Calculated properties

Compound	Space group	Case	Theory	Remark	Result
Mo5Si3	I4/mcm	Mo vacancy, the 16k Mo site	PBEsol + dilute-defect thermodynamics	not checked against measurements	effective energy of formation of the defect at low temperature, stoichiometric crystal 1.96 eV
amorphous InGaZnO4	-	Ga atom (neighbours O at 1.82, 1.83 and 1.83 Å; H at 1.66 Å; nearest metal Ga at 2.84 Å; 1.66 Å from the defect) at an O vacancy holding one H (charge 0; as H on metal; the missing O was bonded to 1 Ga and 2 Zn; nearest metals Zn at 1.9 Å, Ga at 1.9 Å, Zn at 2.2 Å, Ga at 2.8 Å and Zn at 2.9 Å)	DFT (r2SCAN)	a learned potential made the glass; the structure isn't a minimum in HSE06; this form is never the stable one in HSE06	atomic s spin population ρs in the PAW sphere 0.011 electrons; α minus β p-electron population in the atom's PAW sphere 0.019 electrons; spin-up minus spin-down d occupation in the atom's PAW sphere 0.003 electrons
clean W(110) surface	-	reaction Ta(NtBu)(NMe2)3 → C10H26N4Ta* + H* (by C-H scission; Ta(NtBu)(NMe2)3 = (tert-butylimido)tris(dimethylamido)tantalum) at a full inhibitor layer of butanethiol (bound by BuSH → C4H9* + S* + ½ H2; 2.7 per nm²), less one molecule per cell,, 1.48 nm² periodic slab model	r2SCAN+rVV10	not checked against measurements; an unconfirmed saddle; the inhibitors move aside, over an unknown barrier	transition-state energy relative to the separated reactants -0.30 eV; activation barrier from the adsorbed state 0.80 eV; TS energy on the inhibited surface relative to that on the uninhibited surface, each at its best site 3.72 eV
amorphous In-Ga-Zn-O (In:Ga:Zn = 2:2:1)	-	O atom (bonded to 2 Ga and 1 Zn; 3.47 Å from the defect) at interstitial H (charge +1; as a hydroxyl; nearest metals Ga at 2.3 Å, Zn at 2.6 Å, Ga at 2.9 Å, In at 3.1 Å and Ga at 3.2 Å)	HSE06 on r2SCAN geometries	such values missed their lab check; a learned potential made the glass; includes a lasting rearrangement of the glass; the sign means little, as η is near 1	nuclear quadrupole coupling constant C_Q of ¹⁷O 5.44 MHz
pristine (100) surface of TiN	-	bis(ethylcyclopentadienyl)ruthenium adsorbed on a full inhibitor layer of dichlorodimethylsilane (bound by SiMe2Cl2 → SiC2H6Cl* + Cl*; 1.7 per nm²), less one molecule per cell,, 1.78 nm² periodic slab, gas held at 10 Pa	transition-state theory on r2SCAN+rVV10	not checked against measurements; with estimated vibrations	log10 of the fractional coverage of physisorbed or chemisorbed intact molecules in equilibrium with the gas at 250 °C, not counting reactions -1.7
the reaction cyclo[CH(O)CHCHCHCHCH]* → C6H6* + O* on Mo(321)	-	-	optB88-vdW//rev-vdW-DF2	the same calculation in rev-vdW-DF2 missed its lab check	reaction barrier measured from the adsorbed reactant 0.18 eV
diamond cubic Si	Fd-3m	Al on Si's site next to Ga on Si's site, in its lowest form at each charge	DFT (r2SCAN)	the pair may not be bound	P_min (q = -2, EF at VBM), lowest principal value of the elastic dipole tensor Pij (P > 0 for expansion) 4.5 eV; intermediate principal value of the force dipole tensor (elastic dipole, positive for dilation of the crystal) in the -2 charge state, EF at the valence band top 4.8 eV; largest eigenvalue of the defect force-dipole tensor at charge -2, with the Fermi level at the valence band edge (positive when the defect expands the lattice) 4.8 eV
amorphous gallium-zinc oxide (1:1 Ga:Zn)	-	O atom (bonded to 1 Ga and 3 Zn at 1.87 to 2.11 Å), non-defective cell, melt-quench realization 2	LAK on r2SCAN geometries	such values missed their lab check; a learned potential made the glass; the sign means little, as η is near 1	nuclear quadrupole coupling constant C_Q of ¹⁷O 3.60 MHz
amorphous SiO2 containing one OH for every six silicon atoms (simulated as Si36O75H6)	-	reaction Si-OH + HF → Si-F + H2O of one molecule with one Si-OH bond, one site selected for low TS energy, d(Si–O) = 1.62 Å, ∠Si–O–H = 122°, attacked Si with 4 O neighbors, leaving O with 1 H and 1 Si	rev-vdW-DF2 on r2SCAN+rVV10 geometries	barely checked against measurements; the glass is a bond-switching model; probably about 0.2 eV too low, to judge by coupled cluster on molecules; the highest of 2 saddles	activation energy relative to the molecule's lowest-energy state next to the bond 0.87 eV
β-Si3N4(0001) surface with 6.0 NH2 groups and 6.0 NH groups per nm²	-	etch step (*N)2ZrF2 + HCl(g) → (*N)ZrClF2 + *NH (HCl breaking the Zr-N back bond; once the site has reacted with 1 HF; Zr in place of the reacting Si atom; the site also has a dative bond to *NH; the site also has a dative bond to *NH2), lateral cell size: 1.50 nm²	r2SCAN+rVV10	-	energy of the highest occupied state of the initial slab, referenced to vacuum -4.74 eV; E_LUMO − E_vac of the slab before reaction -0.93 eV
α-cristobalite SiO2(101) with 4.9 single silanols per nm²	-	reaction O-TaCl4* + NH3 → O-TaCl3(NH2)* + HCl (co-reactant's ligand exchange; following O-H* + TaCl5 → O-TaCl4* + HCl; the grafted Ta is bonded to one O and one OH of the surface), 1.63 nm² cell	transition-state theory on r2SCAN+rVV10	this method missed its lab check on barriers; the products lie above the transition state	log10[k(100 °C)/s⁻¹], starting from the adsorbed state -6.3; log10[k(200 °C)/s⁻¹], starting from the adsorbed state -2.4; log10[k(300 °C)/s⁻¹], starting from the adsorbed state 0.2; log10[k(400 °C)/s⁻¹], starting from the adsorbed state 2.0
gaseous BH2(NCO)⁻	-	doublet, anion of: (isocyanato)borane	ωB97X-D3(BJ)	-	zero-point energy 0.827 eV; lowest harmonic frequency 121 cm⁻¹; highest harmonic frequency 2577 cm⁻¹